{"formula": "copper molybdenum chloride Cu2MoCl6", "sg": "R3, No. 146", "case": "2D sheet, number of layers: 2", "xc": "rVV10", "vacuum work function [eV]": 5.9}
{"formula": "barium gold antimonide Ba2AuSb", "sg": "P4/mmm, No. 123", "xc": "HISS", "second-order elastic constant C33 [GPa]": 62.85, "second-order elastic constant C44 [GPa]": 16.68, "Poisson's ratio (Voigt–Reuss–Hill average)": 0.259}
{"formula": "HfSn4SSe9", "case": "arsenic substituting for selenium (As_{Se}) (site 2 of 9) in a sheet, site fraction 1/18", "xc": "DFT-HSE06", "calculated max. energy gap near EF [eV]": 0.294, "calculated energy of the lowest unoccupied state relative to the highest occupied state [eV]": 0.000}
{"formula": "tantalum titanium carbide Ta5Ti3C8", "sg": "R3m, No. 160", "case": "phosphorus substituting for carbon (P_{C}) (site 2 of 8), x_P = 4.17%", "xc": "DFT-HSE06", "density of states N(E) averaged over approximately EF ± 0.4 eV [states/eV per atom]": 0.240}
{"formula": "TiZn2Al5 intermetallic", "sg": "P-1, No. 2", "xc": "r²SCAN+SOC", "density of states N(E) averaged over approximately EF ± 0.4 eV [states/eV per atom]": 0.322}
{"formula": "TlIO4", "sg": "I41/a", "case": "neutral O vacancy, 24-atom cell", "xc": "DFT-HSE06", "calculated max. energy gap near EF [eV]": 2.950, "calculated energy of the lowest unoccupied state relative to the highest occupied state [eV]": 2.950}
{"formula": "Mo2Ir3Rh3 intermetallic", "sg": "P-6m2, No. 187", "case": "neutral molybdenum-site vacancy (V_{Mo}) (site 2 of 2), 24-atom host supercell, chemical potentials taken from the elemental phases", "xc": "DFT-HSE06", "remark": "doubtful: it includes the strain energy of another functional's geometry", "defect formation energy [eV]": 2.7}
{"formula": "zirconium gold germanide Zr2AuGe2", "sg": "P4/mbm, No. 127", "case": "(100) facet, 6.8 Å thick film", "xc": "rev-vdW-DF2", "remark": "doubtful: it includes the strain energy of another functional's geometry", "surface energy [J/m2]": 1.7}
{"formula": "indium gallium antimonide In3Ga2Sb5", "sg": "I-4m2, No. 119", "case": "(100) facet, 4.5 Å thick film", "xc": "DFT-HSE06", "electron affinity χ [eV]": 3.8}
{"formula": "cubic double perovskite Sr2AlNbO6", "case": "zirconium substituting for niobium (Zr_{Nb}), site fraction 1/4", "xc": "DFT-r2SCAN", "remark": "doubtful", "total magnetic moment per cell [μB]": 0.332, "largest local spin magnetic moment μ_spin [μB]": 0.031}
{"formula": "barium molybdenum fluoride BaMoF6", "sg": "R-3, No. 148", "case": "(11-20) facet, 15.9 Å thick film", "xc": "DFT-HSE06", "remark": "doubtful: the result may owe much to the strain of another method's geometry", "electron affinity χ [eV]": 5.5}
{"formula": "rock-salt SrPo", "case": "(110) facet, 11.9 Å thick film", "xc": "HSEsol", "calculated band gap [eV]": 1.6}
{"formula": "SnGe5", "sg": "Cmc21", "case": "(100) surface, 12.3 Å film, hydrogen-capped", "xc": "DFT-r2SCAN", "γ (relative to bulk and molecular H2) [J/m2]": 0.340}
{"formula": "La6Al2NO", "sg": "Fm-3m, No. 225", "case": "iron substituting for aluminum (Fe_{Al}), site fraction 1/8", "xc": "DFT-r2SCAN", "remark": "doubtful: the run may have ended in a false, metastable or unconverged electronic or spin state", "unit-cell parameter a [Å]": 10.13, "average bond length at the dopant site (12 nearest neighbors) [Å]": 3.572, "per-atom volume change ΔV/V0 [%]": -0.072}
{"formula": "BiSbSe2Cl2", "sg": "Pm", "xc": "HSE06+D3(BJ)", "cell volume per atom [Å3/atom]": 28}
{"formula": "tin germanide Sn4Ge3", "sg": "P1, No. 1", "case": "neutral germanium-site vacancy (V_{Ge}) (site 5 of 6), Ge-rich case, periodic cell with 28 atoms", "xc": "DFT-PBEsol", "defect formation energy [eV]": 1.1}
{"formula": "ScRu2Bi", "case": "(110) film, about 9 Å thick, with Fe for the outermost Ru", "xc": "DFT-HSE06", "calculated band gap [eV]": 0.0}
{"formula": "copper indium gallium selenide Cu2InGaSe4", "sg": "I-42m, No. 121", "xc": "DFT-r2SCAN", "unit-cell parameter a [Å]": 5.712, "lattice parameter c [Å]": 11.35}
{"formula": "BeTl2GeTe4", "sg": "I-42m, No. 121", "case": "(001) facet, 6.5 Å thick film", "xc": "HSEsol", "remark": "doubtful: it includes the strain energy of another functional's geometry", "surface energy [J/m2]": 0.6}
{"formula": "Cu3AlTe4", "sg": "P-43m", "case": "Co substituting for Al, 1 in 4", "xc": "DFT-HSE06", "density of states N(E) averaged over approximately EF ± 0.4 eV [states/eV per atom]": 0.402}
{"formula": "AgCuIn4 intermetallic", "sg": "P4/mmm, No. 123", "xc": "SevenNet-l3i5 (machine-learned potential)", "compression modulus [GPa]": 49}
{"formula": "magnesium zinc sulfide Mg2Zn3S5", "sg": "Imm2, No. 44", "xc": "rMS-RPBEl", "remark": "doubtful: it includes the strain energy of another functional's geometry", "E_f [eV per atom]": -1.0}
{"formula": "La2W2O9", "sg": "P-1", "case": "Cd substituting for La (site 2 of 2), 1 in 4", "xc": "DFT-r2SCAN", "total magnetic moment per cell [μB]": 1, "largest local spin magnetic moment μ_spin [μB]": 0.475}
{"formula": "CrIrGa2 intermetallic", "sg": "Fm-3m, No. 225", "case": "(110) facet, 4.3 Å thick film", "xc": "DFT (LDA)", "vacuum work function [eV]": 4.8}
{"formula": "Hf3TaC2N2", "sg": "Cmmm", "case": "neutral Hf vacancy (next to 2 C and 4 N), 32-atom cell", "xc": "DFT-r2SCAN", "average displacement of first-nearest-neighbor atoms away from the defect site [Å]": 0.125, "largest host-atom relaxation distance [Å]": 0.148}
{"formula": "barium palladium arsenide Ba2Pd3As3", "sg": "Immm, No. 71", "case": "neutral barium-site vacancy (V_{Ba}) (next to 6 As and 8 Pd), 32-atom host supercell, chemical potentials taken from the elemental phases", "xc": "DFT-r2SCAN", "defect formation energy [eV]": 4.4}
{"formula": "RbReO4", "sg": "I41/a", "case": "Tc substituting for Re, 1 in 8", "xc": "DFT-r2SCAN", "unit-cell parameter a [Å]": 5.884, "lattice parameter c [Å]": 13.01, "average bond length at the dopant site (4 nearest neighbors) [Å]": 1.715, "per-atom volume change ΔV/V0 [%]": -0.062}
{"formula": "Ti4O5", "sg": "I4/m", "case": "C substituting for O (5-fold site), 20% C", "xc": "PBEsol+DMFT", "largest long-lived d-shell local moment in the paramagnetic state [μB]": 0.160, "maximum instantaneous local moment of a d shell [μB]": 1.448}
{"formula": "Hf4GePN2", "sg": "P-6m2, No. 187", "case": "(11-20) facet, 4.9 Å thick film", "xc": "DFT-HSE06", "remark": "doubtful: it includes the strain energy of another functional's geometry", "surface energy [J/m2]": 1.8}
{"formula": "Co2GaSn3", "sg": "Fmm2", "xc": "BEEF-vdW", "density of states N(E) averaged over approximately EF ± 0.4 eV [states/eV per atom]": 0.750}
{"formula": "Cu7Al3 intermetallic", "sg": "C2/m, No. 12", "xc": "DFT-r2SCAN", "unit-cell parameter a [Å]": 13.24, "b [Å]": 3.757, "lattice parameter c [Å]": 5.116, "volumetric mass density [g/cm3]": 7.129, "mean nearest-neighbour distance [Å]": 2.531, "β (conventional cell) [degrees]": 105.8}
{"formula": "zirconium titanium platinum silicide ZrTi2PtSi4", "sg": "Pm, No. 6", "case": "gold substituting for platinum (Au_{Pt}), site fraction 1/4", "xc": "r²SCAN+rVV10", "remark": "doubtful: it includes the strain energy of another functional's geometry", "ΔE_sub [eV]": 1.3}